Computed values

Formula & Case & Functional & Remark & Activation energy of the vacancy hop relative to W's own (barrier difference less binding) [eV] \\
\hline
W-site Zr in amorphous Ni$_{55}$W$_{45}$ & sample mean, one value per site & PBEsol on r2SCAN geometries & the same calculation in r2SCAN missed its lab check; a learned potential made the glass; some hops end in hardly any well; only 1 site gave a value; sites were chosen for an easy hop of the host's atom & -0.91 \\
W-site Al in amorphous W$_{64}$B$_{20}$N$_{16}$ & sample mean, one value per site & PBEsol on r2SCAN geometries & not checked against measurements; a learned potential made the glass; other atoms move most in some hops; only 2 sites gave a value; sites were chosen for an easy hop of the host's atom & -0.74 \\